First-principles data

At the DFT-r2SCAN level, Mg₈IrPt₂ [C2/m, No. 12] shows a mean atoms-in-molecules (AIM) charge on Mg of 1.51 e, a mean atoms-in-molecules (AIM) charge on Ir of -4.62 e and a mean atoms-in-molecules (AIM) charge on Pt of -3.73 e.
At the r2SCAN+rVV10 shifted to the HSE06 gap level, K₄Na₂BiSb [P6̄m2, No. 187] shows a n(E ⊥ c) at 589 nm of 3.53 and a n (E ∥ c, λ = 589 nm) of 3.27.
At the r2SCAN+rVV10 level, Rb₃SrIn₃I₈ [R3̄m, No. 166] shows a centroid of the occupied I 5p PDOS (E_VBM = 0) of -1.78 eV.
According to DFT-r2SCAN, Rb₃Na(BO₃)₂ [P3̄m1, No. 164] has a magnitude of e²qQ/h at the B site of 2.61 MHz, a highest nuclear quadrupole resonance frequency of boron of 1.30 MHz, an EFG Vzz (O) of 4.85 ×10²¹ V/m², an EFG asymmetry (O) of 0.94, a magnitude of e²qQ/h at the O site of 3.00 MHz and a highest nuclear quadrupole resonance frequency of oxygen of 0.802 MHz.
According to DFT-r2SCAN, kappa-phase Hf₉Mo₄Ge has a formation energy of -0.23 eV per atom.
According to DFT-HSE06, CaCoAs₂O₇ [P2₁/c, No. 14] has a computed bandgap of 4.04 eV.
At the r2SCAN+rVV10 shifted to the HSE06 gap level, ordered Mg₀.₅Hg₀.₅Se [Pmn2₁, No. 31] shows a computed absorption edge offset above Eg of 0.07 eV, a direct-transition absorption onset at α = 10 × 10⁴ cm⁻¹ of 2.54 eV, an optical absorption coefficient for vertical transitions at a wavelength of 589 nm of 6.7 per μm and a photovoltaic efficiency limit of a 0.5 μm film from direct optical transitions of 30.1 %.
At the DFT-r2SCAN level, Fe4GaSb12 [Im-3] shows a mean Bader atomic volume of iron of 13.5 Å³, a mean Bader atomic volume of gallium of 22.0 Å³ and a mean Bader atomic volume of antimony of 26.3 Å³.
According to r2SCAN+U, ZnFe₂O₄ (ZFO) [R3m, No. 160] has a hole effective mass in the ab plane of 3.8 m_e and a c-axis hole effective mass of 5.5 m_e.
According to DFT-r2SCAN, Pd6Ag2B [Fm-3m] (remark: metallic, and in good metals electrons carry most of the heat) has an electronic thermal conductivity LσT at 300 K (Wiedemann–Franz) of 250 W m⁻¹ K⁻¹, a Pugh ratio (K/G) of 3.73, a longitudinal sound velocity of 4.44 km/s, a shear wave velocity of 1.97 km/s, a Debye sound velocity vD of 2.22 km/s, a T_Debye of 270 K and a theoretical minimum κL of 0.78 W m⁻¹ K⁻¹.
According to DFT-r2SCAN, Y₈CuZn₂ [C2/m, No. 12] has an elastic stiffness constant C46 of 2.1 GPa.
At the DFT-r2SCAN level, CeCoPH [P4/nmm] shows a cerium site moment of -0.73 μB and a phosphorus site moment of 0.03 μB.
According to DFT-r2SCAN, BaYNiS₃ [Cmcm, No. 63] has a Pugh ratio (K/G) of 2.02, a longitudinal sound velocity of 4.58 km/s, a shear wave velocity of 2.50 km/s, a Debye sound velocity vD of 2.79 km/s, a T_Debye of 292 K and a theoretical minimum κL of 0.66 W m⁻¹ K⁻¹.
According to r2SCAN+rVV10, ordered LaSe₀.₂S₀.₈ [Immm, No. 71] has a spectral width of the hyperbolic regime of 0.00 eV and a mean imaginary dielectric constant ε₂ due to interband transitions at wavelengths of 800 to 2500 nm of 4.3.
At the DFT-r2SCAN level, ZrMn₄Ni₁₅ [P4/mmm, No. 123] shows a first-neighbor distance r(Mn–Ni) of 2.50 angstrom, a closest Ni–Ni contact distance of 2.50 angstrom and a first-neighbor distance r(Zr–Ni) of 2.54 angstrom.
According to r2SCAN+rVV10 shifted to the HSE06 gap, VSeI [I4̄m2, No. 119] has a long-wavelength limit of the optical refractive index n∞ of 2.88, a clamped-ion dielectric permittivity ε(∞) of 8.28, an optical constant n at 589 nm of 3.05, a long-wavelength birefringence of 0.029, a birefringence value (Δn) at λ = 589 nm of 0.310 and a direct-transition absorption onset at α = 1 × 10⁴ cm⁻¹ of 1.48 eV.